Calculated properties

BiPtOsO6 (space group P312) | r²SCAN | atomic volume: 13.1 Å³/atom